Computed values

MP2 (Psi4) predicts that the insertion of SiHCl into H3Si-Cl has a barrier to insertion of 8.63 kJ mol⁻¹ and an energy of reaction of -198.04 kJ mol⁻¹.
PET-MAD (a learned potential) predicts that chemisorbed O on 1 ML Al/Ti(0001) strained by -2.5% has an adsorption energy E_ads of O at 1/4 monolayer of -5.36 eV, an incremental adsorption energy of O from 1/4 to 1/2 ML coverage of -5.54 eV, a differential adsorption energy of oxygen on going from 1/2 to 1 monolayer of -6.24 eV and an out-of-plane O vibration frequency at 1/4 monolayer of 358 cm-1.
PET-MAD (a learned potential) gives a Σ17(223) grain boundary in Cu with C in hole 2 and S for its tight atom a segregation energy per defect of -0.149 eV, a grain boundary formation energy of 0.532 J/m² and an excess volume per unit grain boundary area of 0.863 angstrom.
PET-MAD (a learned potential) gives +3.5%-strained Si(110)/SiO2 interface model A with P migrating across site 19 on the Si³⁺–O–Si⁴⁺ path (θ(Si–O–Si) = 143°) a reaction energy ΔE for the diffusion step of 0.128 eV and a migration energy barrier of 0.989 eV.
a tunnelling model on r2SCAN (unrelaxed) gives the C_Si defect coordinated to 1 Ti and 4 Si at site 3 in plane 2 of Si/a-Ti0.62Si0.38 junction sample 1 a log₁₀(ρc in Ω·cm²) of -9.21.
the mean of r2SCAN and BEEF-vdW predicts that chemisorbed O on 1 ML Co/Re(0001) strained by -3% (remark: may be unconverged) has a Δφ(θ = 1/4 ML) of 0.75 eV.
r2SCAN meta-GGA gives the B_Si defect coordinated to 2 Ge and 2 Si at site 1 in plane 4 of Si0.5Ge0.5/a-Ti0.50(Si,Ge)0.50 junction sample 1 a volume change on adding the dopant of -11.1 Å3, an energy change remaining after removal of the dopant of 0.00072 eV and an unsigned residual change in volume following dopant removal of 0.080 Å3.
r2SCAN meta-GGA predicts that a (10-13) ruthenium grain boundary with one atom removed from a large-volume site and one from a small-volume site per 2-fold cell has a segregation energy per defect of -0.325 eV, a grain boundary formation energy of 2.58 J/m², an excess volume per unit grain boundary area of 0.588 angstrom and a specific grain boundary resistance of 0.6159 fΩ m².